Computed values

rVV10 predicts that MoS3SeV [Pm] has a bulk modulus B0 of 53 GPa.

DFT-r2SCAN gives Ag3In2 [P-3m1] a bulk modulus B0 of 75 GPa.

PET-OMAD-S (machine-learned potential) predicts that Ba4CuMg3 [P4/mmm] has a bulk modulus B0 of 19 GPa.

DFT-PBEsol gives As3Cd3Pb2Sb3Sn [Cm] a bulk modulus B0 of 43 GPa.

DFT-r2SCAN predicts that Y3CoAg2 [P4/mmm] has a bulk modulus B0 of 73 GPa.

DFT-HSE06 predicts that N2NaV [Fd-3m] has a bulk modulus B0 of 119 GPa.

MACE-MPA-0 (machine-learned potential) gives Co4Mn2Pd [R3m] a bulk modulus B0 of 138 GPa.

DFT-PBEsol gives As7B6Sc [R3] a bulk modulus B0 of 112 GPa.

PET-OMat-S (machine-learned potential) predicts that C6Hf2Si3W [P3m1] has a bulk modulus B0 of 180 GPa.

rVV10 gives Rb2HCl [P4/mmm] a bulk modulus B0 of 17 GPa.

MACE-MPA-0 (machine-learned potential) gives Mn3FeCo2Ni6 [Pmm2] a bulk modulus B0 of 170 GPa.

EAM (force field) predicts that FeCoNi5 [R3m] has a bulk modulus B0 of 168 GPa.

DFT-PBEsol gives Mg3Se4Te2Zn3 [P3m1] a bulk modulus B0 of 50 GPa.

HISS gives ScPd3B [Pm-3m] a bulk modulus B0 of 168 GPa.

DFT-r2SCAN predicts that AgAuSc [I4mm] has a bulk modulus B0 of 114 GPa.

SevenNet-l3i5 (machine-learned potential) gives Mg3Si2GeP6 [C2] a bulk modulus B0 of 67 GPa.